compound & space group & case & method & workfunction [eV] \\
\hline
Mn3B & Cmcm & (131) surface & r2SCAN & 4.26 \\